When a (001)-oriented surface of AlMoSiO5 (space group No. 26) is calculated with DFT-r2SCAN, the specific surface energy is 1.0 J m⁻².

When Mn6CoIr (space group No. 139) is calculated with DFT-r2SCAN, the E(lowest collinear) − E(spin spiral) is 0.0 meV per magnetic atom, the spin-spiral rotation angle per unit length is 0 ° per nm, the departure from collinearity between the closest mutually rotated neighbouring moments in the spiral is 0.00 degrees and the portion of the energy cost of twisting the magnetic order offset by frustrated couplings is 55 %.